{"formula": "amorphous gallium zinc oxide with an atomic Ga:Zn ratio of 2:1", "case": "O atom (bonded to 1 Ga and 3 Zn; 3.19 Å from the defect) at an O vacancy holding one H (charge -1; as H on metal; the missing O was bonded to 2 Ga and 2 Zn; nearest metals Ga at 1.1 Å, Ga at 1.7 Å, Zn at 2.5 Å, Ga at 3.2 Å and Zn at 3.4 Å)", "xc": "r2SCAN meta-GGA", "remark": "not checked against measurements; a learned potential made the glass; metals trap two of the electrons, and in HSE06 such forms are almost never as stable as charge +1; includes a lasting rearrangement of the glass; without the cell's charged background, about 0.2 eV higher per unit of positive charge; with the core hole its sign may differ", "initial-state ΔBE(O 1s) vs. the O mean in the defect-free film [eV]": 0.22, "initial-state chemical shift of the O 1s XPS binding energy from the same atom's defect-free value [eV]": 0.51}
{"formula": "Si dangling bond with two Ge back bonds and one O back bond near the interface between a HfO2/SiO2 stack and Si0.75Ge0.25(001) strained to the Si lattice constant", "case": "0.4 Å into the Si0.75Ge0.25 from interface 4, the lower (001) face of Si0.75Ge0.25 against SiO2, total charge 0, reaction: Si-H + HF → Si-F + H2", "xc": "HISS + transition-state theory with a kT/h prefactor", "remark": "one path at one site in one model; an end point may not be fully relaxed; the products have a lower arrangement; not checked against measurements", "log10 of the backward rate constant in s⁻¹, including ZPE correction, at 125 °C": -22.2, "log10 of the backward rate constant in s⁻¹, including ZPE correction, at 400 °C": -7.6}
{"formula": "GaN", "sg": "P63mc", "case": "wurtzite structure, under a constant hydrostatic pressure of 4 GPa, in tension along [2-1-10], other stresses relaxed, stress and strain counted from the hydrostatic state", "xc": "r2SCAN meta-GGA", "tensile stress (true) at 1% extension [GPa]": 2.97, "tensile stress (true) at 2.5% extension [GPa]": 7.26, "tensile stress (true) at 5% extension [GPa]": 14.0, "tensile stress (true) at 7.5% extension [GPa]": 19.9, "tensile stress (true) at 10% extension [GPa]": 25.1, "tensile stress (true) at 12.5% extension [GPa]": 29.5}
{"formula": "hydroxylated α-Al2O3(0001) surface with 15.3 bridging OH groups per nm²", "case": "C atom (in a molecule with no bond to the surface; bonded to 3 H and C; one of 2 alike) of intact adsorbed iPrOH, areal coverage of 0.73 per square nanometer", "xc": "r²SCAN ΔSCF on r²SCAN+rVV10 geometries", "C 1s XPS binding energy referred to the vacuum level of the surface before adsorption and calibrated to a single measured peak [eV]": 289.60}
{"formula": "MgO in the rock-salt structure with Be occupying 4 of the 16 Mg sites in the cell", "case": "one quasi-random cell, (111) film clamped to the lattice of NbN, space group P1, pseudocubic axes a ≤ b ≤ c", "xc": "DFT-LDA", "remark": "the same calculation in PBEsol on the r2SCAN+rVV10 structure missed its lab check; the rock-salt cell is probably only metastable; the rock-salt cell is far from its ideal form; for one orientation of the dopants", "optical relative permittivity parallel to a": 2.98, "b-axis optical permittivity": 3.00, "c-axis electronic dielectric constant": 3.08}
{"formula": "amorphous indium gallium zinc oxide with an atomic ratio of In:Ga:Zn = 3:1:1", "case": "O atom (bonded to 1 In and 2 Zn at 1.88 to 2.07 Å), sample 2, generated by quenching, no defect introduced", "xc": "LAK on r²SCAN geometries", "remark": "such values missed their lab check; a learned potential made the glass; the sign means little, as η is near 1", "¹⁷O quadrupolar coupling constant C_Q [MHz]": -4.83}
{"formula": "charge-compensated Mg-doped tetragonal HfO2 (P42/nmc) with Mg on 3.12% of cation sites and vacancies on 1.56% of O sites", "case": "in-plane cell vectors of the polar phase's (111) plane scaled by -2% biaxial strain, own orientation of lowest energy, one special quasi-random Hf31MgO63 cell", "xc": "r2SCAN meta-GGA", "remark": "not checked against measurements; the tetragonal cell is distorted, and is tetragonal only on average", "pseudocubic lattice parameter, shortest axis [Å]": 5.065, "intermediate pseudocubic lattice constant [Å]": 5.069, "longest edge of the pseudocubic cell [Å]": 5.178}
{"formula": "Pca2₁ HfO2 with 18.8% Lu on cation sites, compensated by vacancies on 4.69% of O sites", "case": "at zero stress, one Hf26Lu6O61 SQS realization, spatially uniform switching, roles of polar and spacer layers exchanged", "xc": "r²SCAN+rVV10", "remark": "the polar phase is strongly distorted; a more distorted form of the stress-free polar phase is lower", "volume per cation at the transition state [Å3]": 33.88, "calculated VBM–CBM gap (at the transition state) [eV]": 4.19}
{"formula": "interstitial Mo inside the layer in free-standing monolayer MoSSe (Janus 2H)", "xc": "rev-vdW-DF2", "favored charge state with the Fermi energy at the gap centre [e]": 0.00}
{"formula": "H interstitial in amorphous In-Ga-Zn-O (In:Ga:Zn = 10:1:1)", "case": "Δμ = 0 relative to ½H2, EF = CBM, sample 4 with 177 atoms", "xc": "HISS", "remark": "a learned potential made the glass; not checked against measurements", "defect formation energy at the lowest-energy site, q = +1 [eV]": -1.20, "formation energy at the most stable site in charge state -1 (hydride only at charge -1) [eV]": 0.09, "E_form at the most stable site (OH beside 2 trapped e⁻, q = -1) [eV]": 0.02}
{"formula": "amorphous InGaZnO4", "case": "Ga atom (bonded to 5 O; 3.27 Å from the defect) at interstitial H (charge -1; as H on metal; nearest metals Zn at 1.7 Å, Zn at 1.7 Å, In at 2.6 Å, Ga at 3.3 Å and Zn at 3.3 Å)", "xc": "r2SCAN meta-GGA", "remark": "not checked against measurements; a learned potential made the glass; usually not the lowest form at this charge; without the cell's charged background, about 0.2 eV higher per unit of positive charge; with the core hole its sign may differ", "initial-state ΔBE(Ga 1s) vs. the Ga mean in the defect-free film [eV]": -0.03, "initial-state chemical shift of the Ga 1s XPS binding energy from the same atom's defect-free value [eV]": -0.14}
{"formula": "gaseous TMCTS", "case": "name: 2,4,6,8-tetramethylcyclotetrasiloxane", "xc": "binary-encounter-Bethe (BEB) theory on Hartree-Fock orbitals with an ωB97M-V threshold", "remark": "not checked against measurements", "⟨σ_ion v⟩ for Maxwellian electrons at kT_e = 2 eV [m³/s]": 2.9e-16, "⟨σ_ion v⟩ for Maxwellian electrons at kT_e = 3 eV [m³/s]": 3.1e-15, "⟨σ_ion v⟩ for Maxwellian electrons at kT_e = 5 eV [m³/s]": 2.6e-14, "⟨σ_ion v⟩ for Maxwellian electrons at kT_e = 10 eV [m³/s]": 1.6e-13}